Calculated properties

With DFT-PBEsol, we obtain for a single Ir atom adsorbed on V(110) a minimum adatom–V distance at the TS of the lowest-barrier hop of 2.26 Å, an elevation above the unadsorbed surface's outermost atom at the activated state of the easiest hop of 1.71 Å, a Bader charge at the saddle point of the lowest-barrier hop of -1.03 e and an abs(μ_spin) on the adatom (Hirshfeld, easiest-hop saddle) of 0.00 μB.